Simulation summary

Calculations on a neutral O interstitial (O_i) in alpha-cristobalite SiO2 in P41212 (24-atom cell, O-rich) with PBE yield a defect formation energy of 1.9 eV.
Calculations on MgZnO2 in Pmn21 with PBE yield an a of 3.301 Å, a lattice constant b of 5.673 Å and a c of 5.244 Å.
With MS2, we obtain for a neutral Ar interstitial in GeSi9 in R3m (40-atom cell, Ge-rich) (remark: doubtful: it includes the strain energy of another functional's geometry) a defect formation energy of 5.7 eV.
With PBEsol, we obtain for a (11-20)-oriented TiMoN2 surface in P-6m2 (7.1 Å film) a mean NN distance of 2.055 Å, an extent of the slab's atomic coordinates along the surface normal of 5.602 Å and a closest atom–atom distance of 1.968 Å.